DFT results

reaction 12 CoSi2(s) + Co(Me-amd)2(g) → Si3N4(s) + 13 CoSi(s) + 8 SiC(s) + 9 H2(g), Me-amd: N,N'-dimethylacetamidinate / rev-vdW-DF2 (remark: this method missed its lab check, putting depositions too far uphill) / Gibbs reaction energy at 200 °C, all gases at 1 bar each: -15.92 eV / Gibbs reaction energy at 300 °C, all gases at 1 bar each: -16.57 eV / Gibbs reaction energy at 400 °C, all gases at 1 bar each: -17.21 eV